Within RPBE, a single Mo adatom on Ta(110) (unreacted with the surface) (remark: the same calculation in r2SCAN+rVV10 missed its lab check) is found to have an Eb = E_slab + E_atom − E_slab+atom of 4.70 eV. the Ru(CH2C(CH)CH2) adspecies on (10-11)-oriented Ru was studied in rev-vdW-DF2, where its net charge of the adsorbed species by Bader analysis equals -0.56 e, its work function change upon adsorption at one adsorbate per 0.93 nm² equals -0.68 eV and its highest harmonic wavenumber of the adsorbate equals 3021 cm^-1.